DFT results

Nd3BiO6 [R-3]; r²SCAN; formation energy per atom -3.02 eV atom⁻¹